Calculated properties

[GGA-PBE] InSc₂N₃ [Immm] (remark: doubtful): directionally averaged hole effective mass (harmonic mean) = 0.589 mₑ
[GGA-PBE] K₂SeBr₃Cl₃ [R3m], periodic 1/1 multilayer (remark: doubtful): directionally averaged hole effective mass (harmonic mean) = 1.476 mₑ
[GGA-PBEsol] InScO₃ [P6₃/mmc] (remark: doubtful): directionally averaged hole effective mass (harmonic mean) = 0.670 mₑ
[GGA-PBEsol] Cd₄S₂TeSe [P4̄m2], periodic 1/1 multilayer (remark: doubtful): directionally averaged hole effective mass (harmonic mean) = 0.167 mₑ
[r²SCAN] orthorhombic silicon disulfide: directionally averaged hole effective mass (harmonic mean) = 1.447 mₑ
[GLLB-SC] AlGaAsP [Pmm2], periodic 1/1 multilayer: directionally averaged hole effective mass (harmonic mean) = 0.261 mₑ
[GGA-PBE] Al₂AsP [P3m1], periodic 2/2 multilayer: directionally averaged hole effective mass (harmonic mean) = 0.338 mₑ
[DFT-LDA] Pt₂Ti₂SiGe [P4̄m2], periodic 2/2 multilayer: directionally averaged hole effective mass (harmonic mean) = 0.694 mₑ
[mBJ] Li₃PSe₂S₂ [Fmm2], periodic 1/1 multilayer (remark: doubtful): directionally averaged hole effective mass (harmonic mean) = 1.531 mₑ
[GGA-PBEsol] GaAlIn₂O₆ [P3̄m1], periodic 2/2 multilayer: directionally averaged hole effective mass (harmonic mean) = 2.658 mₑ
[mBJ] chalcopyrite zinc germanium arsenide: directionally averaged hole effective mass (harmonic mean) = 0.162 mₑ; vs measured: hole mass 0.4 m_e (chalcopyrite)
[GGA-PBE] tetragonal perovskite lead titanate: directionally averaged hole effective mass (harmonic mean) = 0.598 mₑ